Calculated properties

Task: estimate the GFN1-xTB (tight binding) result for Si₄Ge₃Sn (Pm) (+2% (001) biaxial strain, out-of-plane dimension fixed).
Answer: E_strain 10.01 meV atom⁻¹ and average in-plane normal stress (+ tensile, − compressive) 3.162 GPa